At the r2SCAN shifted to the HSE06 gap level, RaPr2PdO5 [P4/mbm] shows a refractive index at 589 nm (across c) of 2.20 and a refractive index at 589 nm (along c) of 2.27. At the r2SCAN+rVV10 shifted to the HSE06 gap level, CaAl2Br8 [C2/m] shows a refractive index at 589 nm (along b) of 1.76, a refractive index at 589 nm (at 34° from c) of 1.79 and a refractive index at 589 nm (at 28° from a) of 1.80. According to r2SCAN+rVV10 shifted to the HSE06 gap, C10H14 [P21/c] has a refractive index at 589 nm (at 34° from a) of 1.59, a refractive index at 589 nm (along b) of 1.75 and a refractive index at 589 nm (at 55° from c) of 1.83. At the r2SCAN shifted to the HSE06 gap level, CsRbCeF6 [P-31c] shows a refractive index at 589 nm (across c) of 1.45 and a refractive index at 589 nm (along c) of 1.43. At the r2SCAN shifted to the HSE06 gap+SOC level, Sr2CaBi2 [P-3m1] shows a refractive index at 589 nm (across c) of 3.74 and a refractive index at 589 nm (along c) of 3.79. At the r2SCAN shifted to the HSE06 gap level, Li2PtO3 [C2/m] shows a refractive index at 589 nm (perpendicular to the ab plane) of 2.21, a refractive index at 589 nm (along b) of 2.37 and a refractive index at 589 nm (along a) of 2.39. According to r2SCAN shifted to the HSE06 gap+SOC, PbSe [Cmcm] has a refractive index at 589 nm (along a) of 4.79, a refractive index at 589 nm (along b) of 4.23 and a refractive index at 589 nm (along c) of 4.86. Measurements on PbSe (Fm-3m) find a refractive index of 4.75 (at 10000 nm, 300 K) and a refractive index of 4.65 (at 1240 nm). At the r2SCAN shifted to the HSE06 gap level, K4Ti3S14 [C2/c] shows a refractive index at 589 nm (along b) of 2.48, a refractive index at 589 nm (at 9° from c) of 2.49 and a refractive index at 589 nm (nearly perpendicular to the bc plane) of 3.00. According to r2SCAN+rVV10 shifted to the HSE06 gap, KCdNpCl6 [P-31c] has a refractive index at 589 nm (across c) of 1.74 and a refractive index at 589 nm (along c) of 1.70. At the r2SCAN+rVV10 shifted to the HSE06 gap level, C22H34O4 [P-1] shows a refractive index at 589 nm (at 45° from b) of 1.61, a refractive index at 589 nm (at 32° from a) of 1.63 and a refractive index at 589 nm (at 40° from c) of 1.71. According to r2SCAN+rVV10 shifted to the HSE06 gap, Na4Ba3P4 [Immm] has a refractive index at 589 nm (along a) of 3.17, a refractive index at 589 nm (along b) of 3.12 and a refractive index at 589 nm (along c) of 3.08. At the r2SCAN+rVV10 shifted to the HSE06 gap level, RbPuSiS4 [P-1] shows a refractive index at 589 nm (at 26° from c) of 2.08, a refractive index at 589 nm (at 18° from b) of 2.16 and a refractive index at 589 nm (at 12° from a) of 2.20.